Computed values

With HSE06, we obtain for O vacancy with 2 added H atoms near the amorphous Al2O3/amorphous InGa3Zn2O8 interface (within non-crystalline InGa3Zn2O8, 4.9 Å from interface no. 1) (remark: one site in one model; the glass itself may hold the carrier; the passivant doesn't stay bonded at the defect; a nearby site is lower; a lower state of another sort isn't counted; includes a wider rearrangement of the stack; an unsure charge correction; this method missed its lab check) a thermodynamic charge-state transition energy (+4/+3) measured from the valence band top of amorphous InGa3Zn2O8 of 2.72 eV. Calculations on oxygen vacancy with incorporated nitrogen near the interface between amorphous HfO2 and the amorphous InGa3Zn2O8 beneath it (within non-crystalline HfO2, 2.0 Å from interface no. 1) with HSE06 (remark: one site in one model; a metastable level; includes a wider rearrangement of the stack; this method missed its lab check) yield a thermodynamic charge-state transition energy (+2/+1) measured from the valence band top of amorphous InGa3Zn2O8 of 2.17 eV.